Simulation summary

With GGA-PBE, we obtain for TiSiN2O [Cc] an atomic volume of 14 Å³ per atom.
Calculations on ZnSnSb2 [I-42d] with GGA-PBEsol yield an atomic volume of 31 Å³ per atom.
With GGA-PBEsol, we obtain for ordered Na5InSe3.5S0.5 [Pm] an atomic volume of 26 Å³ per atom.
Calculations on ordered Hg0.6Zn0.4Se0.2Te0.8 [Cm] with PET-OMat-S (machine-learned potential) yield an atomic volume of 32 Å³ per atom.